Simulation summary

With GAM, we obtain for the P_N defect (site 1 of 5) in MoN5TaW3 (space group P3m1, no. 156) (1 in 20) (remark: doubtful: it includes the strain energy of another functional's geometry) an energy of substitution of -0.39 eV.

Calculations on the Gd_La defect in GaIr4La2Si3 (space group C222, no. 21) (1 in 6) with r2SCAN yield an energy of substitution of -0.02 eV.

With HSE06, we obtain for the W_Hf defect in HfIn2Pt4Sc (space group P-6m2, no. 187) (1 in 4) an energy of substitution of 3.80 eV.

With LDA, we obtain for the Pd_Mg defect in wurtzite-derived Mg2N3P (1 in 12) (remark: doubtful: it includes the strain energy of another functional's geometry) an energy of substitution of 4.29 eV.

With PBEsol, we obtain for the Sb_Si defect in monoclinic Cu2S3Si (space group Cc, no. 9) (1 in 6) an energy of substitution of 2.01 eV.

With HSE06, we obtain for the Tl_In defect in InRh3 (space group I4/mmm, no. 139) (1 in 8) (remark: doubtful: it includes the strain energy of another functional's geometry) an energy of substitution of 1.22 eV.

Calculations on Sn substituting for In (site 1 of 4) in In2SeS (space group P63mc) (1 in 24) with r2SCAN+D3(BJ) yield an energy of substitution of 1.56 eV.

With PBEsol, we obtain for Al substituting for Ge in Ba4Zn3Ge (space group Pmm2) (1 in 4) an energy of substitution of 0.79 eV.

With MACE-MPA-0 (machine-learned potential), we obtain for the O_C defect in AlCNb2 MAX phase (1 in 8) an energy of substitution of -0.61 eV.

Calculations on In substituting for Cd (next to 3 S and 1 Se) in Cd6S4SeTe (space group R3) (1 in 12) with rMS-RPBEl yield an energy of substitution of 0.87 eV.

With r2SCAN, we obtain for Hf substituting for Ti (site 2 of 3) in Ti5Al2N3 (space group R-3m) (1 in 20) an energy of substitution of 0.47 eV.

With HSE06, we obtain for the Gd_Ba defect in tetragonal BaO4W (1 in 4) (remark: doubtful: it includes the strain energy of another functional's geometry) an energy of substitution of 1.34 eV.

Calculations on the In_Ga defect (next to 2 As and 2 Se) in AgAs2Ga3Se2 (space group P-4m2, no. 115) (1 in 12) with PET-MAD-S 1.6+D3(BJ) (machine-learned potential) yield an energy of substitution of 0.14 eV.

With HSE06, we obtain for the Ni_Si defect (next to 1 Ir, 1 Si and 7 Y) in IrSi2Y2 (space group C2/m, no. 12) (1 in 12) (remark: doubtful: it includes the strain energy of another functional's geometry) an energy of substitution of 1.20 eV.

With r2SCAN, we obtain for the Ag_Sr defect (site 2 of 2) in alpha-O3SiSr (1 in 6) an energy of substitution of 8.38 eV.

With HSE06, we obtain for the Hg_Al defect in AlAsGa2Se3 (space group Cm, no. 8) (1 in 6) (remark: doubtful: it includes the strain energy of another functional's geometry) an energy of substitution of 2.35 eV.

With vdW-DF3-opt2, we obtain for Sr substituting for Ba (10-fold site) in Ba4OBr6 (space group P63mc) (1 in 16) (remark: doubtful: it includes the strain energy of another functional's geometry) an energy of substitution of 0.26 eV.

With BEEF-vdW, we obtain for Pb substituting for Bi in LuBi2O4At (space group P4/mmm) (1 in 8) (remark: doubtful: it includes the strain energy of another functional's geometry) an energy of substitution of 0.42 eV.

Calculations on the Na_Ba defect in BaO2Rb2 (space group C2/m, no. 12) (1 in 7) with PBEsol yield an energy of substitution of 3.81 eV.

Calculations on the W_Pt defect in CaF2-type Al2Pt (1 in 8) with LDA (remark: doubtful: it includes the strain energy of another functional's geometry) yield an energy of substitution of 4.95 eV.

With AM05, we obtain for Ag substituting for Sn in KSn2I5 (space group Fmmm) (1 in 8) (remark: doubtful: it includes the strain energy of another functional's geometry) an energy of substitution of 1.42 eV.

With r2SCAN-L, we obtain for the Pt_Ta defect (13-fold site) in SeTa2 (space group P4/nmm, no. 129) (1 in 16) (remark: doubtful: it includes the strain energy of another functional's geometry) an energy of substitution of -0.22 eV.

With PBEsol, we obtain for the Fe_Sn defect in O3SnSr (space group Imma, no. 74) (1 in 6) an energy of substitution of 2.18 eV.

Calculations on the Al_Ge defect in GeZr (space group Pnma, no. 62) (1 in 16) with r2SCAN yield an energy of substitution of 0.34 eV.